Computed values

Sc₂TiIr₃ (space group Cmmm) | r2SCAN | wavelength of the reflectance dip: 480 nm | R at the reflectance dip: 43 %
MgPdAl3 (space group Pnma) | r2SCAN | elastic stiffness constant C11: 186 GPa | elastic stiffness constant C12: 58.1 GPa | elastic stiffness constant C13: 53.5 GPa | elastic stiffness constant C22: 118 GPa | elastic stiffness constant C23: 65.0 GPa | elastic stiffness constant C33: 128 GPa
Sr₂AcNpN₄ (space group P2/m) | HSE06 | theoretical energy gap: 1.17 eV
BaHf₃N₄ (space group P6₃/mmc) | r2SCAN | partial DOS of Ba 5d states at E_F per eV and Ba atom: 0.42 | partial DOS of Hf 5d states at E_F per eV and Hf atom: 0.38 | partial DOS of N 2p states at E_F per eV and N atom: 0.084
La₃Pd₂PtSn₃ (space group P6̄2m) | r2SCAN | average interband ε₂ between 800 and 2500 nm: 23
ScZrZn (space group Cmcm) | r2SCAN | intraband plasma frequency: 2.72 eV | rms Fermi velocity ⟨v_F²⟩^(1/2): 2.92 ×10⁵ m/s | ρ·λ: 21.4 ×10⁻¹⁶ Ω m² | min. plasma freq.: 2.04 eV | maximum Drude plasma frequency: 3.61 eV | resistivity–mean free path product along the best axis: 12.8 ×10⁻¹⁶ Ω m²
KCeMo₂O₈ (space group P3̄m1) | r2SCAN+U shifted to the HSE06 gap | photon energy hν at the 1 per micron onset of direct absorption: 6.23 eV | theoretical absorption onset energy minus bandgap: 3.21 eV | photon energy hν at the 10 per micron onset of direct absorption: 6.34 eV | optical absorption coefficient for vertical transitions at a wavelength of 589 nm: 0.00 per μm | ideal solar cell efficiency η (thickness L = 0.5 μm, direct absorption): 0.6 %
Sc₈As₃Te₄S (space group R3̄m) | r2SCAN | Te 5s orbital occupancy per atom: 1.7 | DOS-weighted average of E − E_F over occupied Te 5s states: -12.39 eV | Te 5p orbital occupancy per atom: 4.7 | DOS-weighted average of E − E_F over occupied Te 5p states: -3.99 eV | S 3p orbital occupancy per atom: 4.8 | DOS-weighted average of E − E_F over occupied S 3p states: -5.54 eV